Computed values

* a single Cu adatom at an A step (with a square microfacet), with Ru in every second site of its edge, of Cu(111): transition-state theory on r2SCAN+rVV10 with PBEsol's prefactor (remark: this method missed its lab check on barriers; the added element's arrangement is assumed) per-path rate constant for hopping along the foot of the step at 25 °C 3.4e+06 s⁻¹, per-path rate constant for hopping along the foot of the step at 100 °C 5.7e+07 s⁻¹, per-path rate constant for hopping along the foot of the step at 250 °C 1.4e+09 s⁻¹, per-path rate constant for hopping along the foot of the step at 400 °C 8.4e+09 s⁻¹